Simulation summary

Compound  Space group  Functional  Energy of formation [eV per atom]
Pt7Cu3  C2/m  DFT-r2SCAN  -0.1
Sc3Ag2Al4  #12  DFT-r2SCAN  -0.4
DyTiSi  #129  DFT-r2SCAN  -0.7
Sr2LaRh4Sn3  #115  DFT-r2SCAN  -0.7
K2ThIrO6  #225  DFT-r2SCAN  -2.1
EuRu2GeAs  #107  DFT-r2SCAN  -0.7
TlFeTc2O8  P-1  r²SCAN+U  -1.5
Pb2ZrTiO6  #8  DFT-r2SCAN  -2.6